HSE06+BSE run on rhombohedral Mg₂ZrTiO₆ (space group No. 146), (11-20) biaxial strain, ε_∥ = +3%, ε_⊥ = 0 finished: binding energy of the lowest Q = 0 exciton = 1.160 eV, first bright exciton energy E_X = 4.410 eV, photon energy at which the absorption coefficient reaches 10 μm⁻¹ = 4.355 eV, reflectance (589 nm) = 14.19 %, index of refraction at 589 nm = 2.209
HSE06+BSE run on cubic Kr (krypton) (space group No. 225) finished: binding energy of the lowest Q = 0 exciton = 2.011 eV, first bright exciton energy E_X = 6.640 eV, refractive index at 589 nm including excitonic effects = 1.480 [measured: Kr (fcc, Fm-3m): exciton binding energy = 1.53 eV (Wannier series Rydberg from n>1 states; n=1 exciton deviates, exciton series spectra); Kr (solid, Fm-3m): refractive index = 1.346 (at 546.1 nm, solid at the triple point)]
HSE06+BSE run on triclinic C₆H₄F₄Br₂N₂ (space group No. 2) finished: binding energy of the lowest Q = 0 exciton = 3.259 eV, first bright exciton energy E_X = 3.662 eV
HSE06+BSE run on monoclinic Na₂BaSrB₂O₆ (space group No. 8) finished: binding energy of the lowest Q = 0 exciton = 0.783 eV, refractive index at 589 nm including excitonic effects = 1.808
HSE06+BSE run on Al4SiO8 (space group C2/m), -2.4% biaxial strain in the (001) plane finished: binding energy of the lowest Q = 0 exciton = 0.679 eV, refractive index at 589 nm including excitonic effects = 1.732 [measured: unstrained Al4SiO8 (2:1 mullite, Pbam): refractive index = 1.66 (approximate average index)]
HSE06+BSE run on trigonal LaPtSbO₆ (space group No. 149) (remark: doubtful) finished: binding energy of the lowest Q = 0 exciton = 1.762 eV
HSE06+BSE run on rhombohedral KBiTi₂O₆ (space group No. 146) finished: binding energy of the lowest Q = 0 exciton = 0.583 eV, first bright exciton energy E_X = 3.707 eV, reflectance (589 nm) = 18.31 %, index of refraction at 589 nm = 2.496
HSE06+BSE run on CaBF5 (space group Pmn21) finished: binding energy of the lowest Q = 0 exciton = 2.398 eV, first bright exciton energy E_X = 7.859 eV, photon energy at which the absorption coefficient reaches 10 μm⁻¹ = 7.698 eV, reflectance (589 nm) = 4.221 %, index of refraction at 589 nm = 1.517, index of refraction at 193 nm = 1.701
HSE06+BSE run on monoclinic Sr₂LuAsO₆ (space group No. 12) (remark: doubtful) finished: binding energy of the lowest Q = 0 exciton = 0.713 eV, refractive index at 589 nm including excitonic effects = 2.005
HSE06+BSE run on monoclinic YLuC₃N₆ (space group No. 8) (remark: doubtful) finished: binding energy of the lowest Q = 0 exciton = 0.798 eV, first bright exciton energy E_X = 3.038 eV
G0W0+BSE run on tetragonal SnGeO₄ (space group No. 82) finished: binding energy of the lowest Q = 0 exciton = 1.219 eV, first bright exciton energy E_X = 5.217 eV, photon energy at which the absorption coefficient reaches 10 μm⁻¹ = 5.163 eV, reflectance (589 nm) = 6.332 %, index of refraction at 589 nm = 1.673
HSE06+BSE run on alpha-quartz germania (space group No. 152), uniaxially strained by +1.5% along [1-100] finished: binding energy of the lowest Q = 0 exciton = 0.768 eV, refractive index at 589 nm including excitonic effects = 1.770 [measured: unstrained GeO2 (quartz, P3121): refractive index = 1.735]